Calculated properties

crystal & space group & method & magnetic moment per atom [Bohr magnetons per atom] \\
\hline
Cr$_2$P$_5$O$_{16}$ & #13 & r2SCAN & 0.22 \\